First-principles data

Mn3ReO6 (manganese rhenium oxide) [P1] by r²SCAN+U -> nearest neighbours (Re–O) 1.86 Å, nearest neighbours (Mn–O) 2.06 Å
Rb3Ni2Cl8 (rubidium nickel chloride) [C2] by r²SCAN+U+rVV10 -> states at the Fermi level per eV per atom of its element (Ni 3d) 0.62, states at the Fermi level per eV per atom of its element (Cl 3p) 0.28